| formula | system | theory | remark | 0 K thermochemical limit for the reaction [eV] |
|---|---|---|---|---|
| gas-phase ion-pair formation e⁻ + ZrCl2(NEt2) → ZrCl(NEt2)⁺ (rearranged) + Cl⁻ + e⁻ | - | r2SCAN-D4//ωB97X-D3(BJ) | not checked against measurements | 7.58 |
| gas-phase ion-pair formation e⁻ + MoOCl(OiPr) → MoO(OiPr)⁺ + Cl⁻ + e⁻ | - | B2GP-PLYP-D3(BJ)//ωB97X-D3(BJ) | not checked against measurements | 8.26 |
| the gas-phase dissociative ionization e⁻ + SiMe2(iBu) → SiMe2 + iBu⁺ (rearranged) + 2 e⁻ | - | CCSD(T)//ωB97X-D3(BJ) | not checked against measurements | 9.14 |
| NCO⁻ formation from P(NCO)3 by gas-phase DEA with loss of neutral P(NCO)2 | - | r2SCAN-D4//ωB97X-D3(BJ) | not checked against measurements | 0.10 |
| gas-phase DEA channel C2HF + e⁻ → CF⁻ + CH | parent molecule: fluoroacetylene | PBE0-D3(BJ)//ωB97X-D3(BJ) | not checked against measurements | 7.06 |
| the gas-phase dissociative ionization e⁻ + RhCl(OH) → RhCl + OH⁺ + 2 e⁻ | - | B2GP-PLYP-D3(BJ)//ωB97X-D3(BJ) | not checked against measurements | 15.87 |
| gas-phase ion-pair formation e⁻ + Rh(cod) → Rh⁻ + cod⁺ + e⁻ | cod: 1,5-cyclooctadiene | ωB97M-V//ωB97X-D3(BJ) | not checked against measurements; an atom's spin-orbit lowering may be too small | 10.28 |
| electron-induced dipolar dissociation of gaseous SiHBr into H⁻ and SiBr⁺ | - | CCSD(T)//ωB97X-D3(BJ) | not checked against measurements | 9.62 |
| ionizing collision of an electron with a free SiH3OO molecule producing SiH3O + O⁺ + 2e | parent molecule: silylperoxyl radical | B2GP-PLYP-D3(BJ)//ωB97X-D3(BJ) | not checked against measurements | 16.17 |
| gas-phase dissociative electron attachment e⁻ + Hf(MeCp)(NMe2)3 → Hf(NMe2)3 + MeCp⁻ | - | B2GP-PLYP-D3(BJ)//ωB97X-D3(BJ) | not checked against measurements | 2.83 |
| gas-phase ion-pair formation e⁻ + V(NMe2)4 → V(NMe2)3⁺ + NMe2⁻ + e⁻ | - | PBE0-D3(BJ)//ωB97X-D3(BJ) | not checked against measurements | 8.38 |
| gas-phase dissociative electron attachment e⁻ + Ga(allyl)Me2 → GaMe2 + allyl⁻ | - | r2SCAN-D4//ωB97X-D3(BJ) | not checked against measurements | 1.96 |
| the gas-phase dissociative electron attachment e⁻ + TeH(NMe2) → Te(NMe2)⁻ + H | - | PBE0-D3(BJ)//ωB97X-D3(BJ) | not checked against measurements | 0.89 |
| the gas-phase dissociative electron attachment e⁻ + TaH3 → TaH2⁻ + H | - | CCSD(T)//ωB97X-D3(BJ) | not checked against measurements; a ground state's spin is unsure | 2.14 |
| gas-phase dissociative electron attachment e⁻ + Ni(MeCp)(OH) → Ni(MeCp)⁻ + OH | - | PBE0-D3(BJ)//ωB97X-D3(BJ) | not checked against measurements; a ground state's spin is unsure | 3.35 |
| reaction Nb(O)H3(g) + e⁻ → NbH3(g) + O⁻(g) | - | r2SCAN-D4//ωB97X-D3(BJ) | not checked against measurements; a structure keeps a stray imaginary mode | 6.55 |
| gas-phase ion-pair formation e⁻ + IrCp(OH2) → Ir(OH2)⁺ + Cp⁻ + e⁻ | - | r2SCAN-D4//ωB97X-D3(BJ) | not checked against measurements; includes a large, rough spin-orbit shift; a ground state's spin is unsure | 9.34 |
| gas-phase dissociative electron attachment e⁻ + IrMe3 → IrMe2⁻ + CH3 | - | CCSD(T)//ωB97X-D3(BJ) | not checked against measurements; a ground state's spin is unsure | 1.52 |
| ionizing collision of an electron with a free SiFClBrI molecule producing SiFClBr + I⁺ + 2e | - | ωB97M-V//ωB97X-D3(BJ) | not checked against measurements | 13.46 |
| the gas-phase dissociative electron attachment e⁻ + InMe2(PH3) → InMe(PH3)⁻ + CH3 | - | B2GP-PLYP-D3(BJ)//ωB97X-D3(BJ) | not checked against measurements | 1.06 |
| the gas-phase dissociative electron attachment e⁻ + ZrF3(NMe2) → ZrF2(NMe2)⁻ + F | - | B2GP-PLYP-D3(BJ)//ωB97X-D3(BJ) | not checked against measurements | 6.05 |
| Ir(CO)⁺ + Br + 2e⁻ channel in electron ionization of gaseous IrBr(CO) | - | CCSD(T)//ωB97X-D3(BJ) | not checked against measurements | 11.44 |
| SiCl2(NiPr2)⁺ + Cl + 2e⁻ channel in electron ionization of gaseous SiCl3(NiPr2) | - | PBE0-D3(BJ)//ωB97X-D3(BJ) | not checked against measurements | 11.08 |
| ionizing collision of an electron with a free MoH2Cl3 molecule producing MoH2Cl2 + Cl⁺ + 2e | - | B2GP-PLYP-D3(BJ)//ωB97X-D3(BJ) | not checked against measurements | 16.24 |